formula  symmetry  system  theory  remark  formation enthalpy [eV per atom]  experimental value
Ta2NbPN2  Pm, No. 6  -  SevenNet-l3i5 (machine-learned potential)  -  -0.9  -
ordered Ge0.25Si0.75O2  C2, No. 5  -  DFT-PBE  -  -2.3  -
GeSb2Te4  R-3m  -  TPSS  doubtful: it includes the strain energy of another functional's geometry  0.0  formation enthalpy = -79.14 kJ/mol (layered tetradymite-like, 298 K, silver-saturated, extrapolated from 455-505 K, EMF of galvanic cells)
EuSiN2  P3m1, No. 156  -  PET-OMat-S (machine-learned potential)  -  -0.7  -
ordered Zr0.5Hf0.5Si  P21/m, No. 11  -  DFT-PBE  doubtful: it includes the strain energy of another functional's geometry  -0.9  -
GaAl3O6  R-3  R-3 order with 12% unlike pairs  WC  doubtful: it includes the strain energy of another functional's geometry  -2.8  -
Nb3ZrO8  Cmmm, No. 65  -  DFT-r2SCAN  -  -2.9  -
Th2N2Te  I4/mmm, No. 139  -  DFT-r2SCAN  -  -2.1  -